Crystal & Theory & Remark & Result \\
\hline
W(110) on LaGaO3(100) (orthorhombic perovskite structure) & r²SCAN+rVV10 & the interface didn't stay intact; this method failed a lab check: a work of adhesion's change between two substrates & W_sep 2.39 J m⁻²; work of adhesion Wad (at most 2γ_metal) 2.39 J m⁻²; contact angle 113 deg \\
TiNb3O6(10-11) [R-3] on InGaSb2(100) [P-4m2] [zincblende (110)] & r²SCAN+rVV10 & - & W_sep 0.85 J m⁻²; minimum distance across the interface d_min 2.15 Å; interfacial dipole energy -0.05 eV \\
Re(0001) deposited on ZnF2(110) & r²SCAN+rVV10 & this method failed a lab check: a work of adhesion's change between two substrates & W_sep 0.88 J m⁻²; work of adhesion Wad (at most 2γ_metal) 0.88 J m⁻²; contact angle 137 deg \\
monolayer GaS on PdTe2 & r²SCAN+rVV10 & - & work of adhesion W_adh for rigid separation 0.224 J m⁻²; height of the monolayer above the substrate surface 3.556 Å; contact work function 4.793 eV; VL shift on addition of the two-dimensional layer -0.138 eV \\
TaO2(110) [P4_2/mnm] on Y2SiO5(20-1) [C2/c] & r²SCAN+rVV10 & - & minimum distance across the interface d_min 1.98 Å; interfacial dipole energy 1.48 eV \\
Mg3Nb6O11(11-20) [P-3m1] on ZnTe(110) [F-43m] & r²SCAN+rVV10 & - & W_sep 1.20 J m⁻²; minimum distance across the interface d_min 1.96 Å; interfacial dipole energy -0.59 eV \\
InxGa1−xP (x = 0.125)/GaAs interface, (001) orientation, at the in-plane lattice constant of GaAs & HSE06+SOC & - & band offset CBM(GaAs) − CBM(In0.125Ga0.875P) -0.131 eV; band offset VBM(In0.125Ga0.875P) − VBM(GaAs) -0.311 eV; calculated band gap Eg of In0.125Ga0.875P 1.747 eV; calculated band gap Eg of GaAs 1.304 eV \\
Mg(0001) deposited on La2SiO5(−101) & r²SCAN+rVV10 with HSE06 band edges & - & electron Schottky barrier 1.65 eV \\
Zr2Si–Si(110) interface, with N segregated at the interface & r²SCAN with HSE06 band edges & this method failed its lab check & electron Schottky barrier 0.33 eV; hole Schottky barrier 0.79 eV \\
ZrSi2(010) [Cmcm] on Cu3VS4(100) [P-43m] & r²SCAN+rVV10 & this method failed a lab check: work of separation & W_sep 1.68 J m⁻² \\
largely disordered Sr on top of a-HfSiO4, with 7 interfacial O atoms per nm² & DFT (r2SCAN) & a learned potential made the glass; this method failed its lab check & WF_eff 3.532 eV \\
IrO2(110) [P4_2/mnm] on ZnSb(001) [Pbca] & r²SCAN+rVV10 & - & minimum distance across the interface d_min 1.90 Å; interfacial dipole energy 1.32 eV \\